DFT results

Compound, Symmetry, Functional, Enthalpy of formation [eV/atom]
Ba-Ag compound Ba3Ag, "P63/mmc, no. 194", DFT-r2SCAN, -0.07
BaSi5PN9, Cm, DFT-r2SCAN, -1.24
cerium nickel germanide CeNiGe, "P63/mmc, no. 194", DFT-r2SCAN, -0.75
Cl5OPS, "C2/m, no. 12", r²SCAN+D4, -0.85